First-principles data

[hybrid DFT (HSE06)] orthorhombic HfTi2N in #65, (100) face, film thickness 11.4 Å: work function = 4.39 eV
[DFT-PBEsol] tetragonal La3PtTe2 in #139, (100) face, film thickness 6.7 Å: work function = 2.99 eV
[hybrid DFT (HSE06)] AgAuCuSn in P21/m, (100) surface, 10.2 Å film: work function = 4.40 eV
[hybrid DFT (HSE06)] Y3CuAl5, (10-10) film, about 12 Å thick (on the ordered crystal's own axes), with La for the outermost Y: work function = 2.90 eV
[r2SCAN+rVV10] tetragonal ordered Sr0.5Ca0.5NbO3 in #121, (100) face, film thickness 8.4 Å: work function = 2.70 eV
[hybrid DFT (HSE06)] hexagonal CaIrSn in #189, (10-10) face, film thickness 18.6 Å: work function = 2.95 eV
[DFT-PBEsol] ZrTa2C3 in C2/c, (010) surface, 4.8 Å film: work function = 3.56 eV
[r2SCAN+SOC] hexagonal ordered ZrSb0.5P0.5 in #194, (11-20) face, film thickness 9.5 Å: work function = 4.07 eV
[DFT (LDA)] orthorhombic Nb3AsP2 in #43, (100) face, film thickness 7.1 Å: work function = 4.11 eV
[DFT (r2SCAN)] tetragonal V5Si3 in #140, (101) face, film thickness 8.4 Å: work function = 4.35 eV
[r2SCAN+SOC] tetragonal ordered Mg0.8Zn0.2In in #123, (110) face, film thickness 6.7 Å: work function = 3.97 eV
[DFT (r2SCAN)] trigonal Ru3Co2Ni in #156, (11-20) face, film thickness 5.3 Å (remark: doubtful): work function = 4.49 eV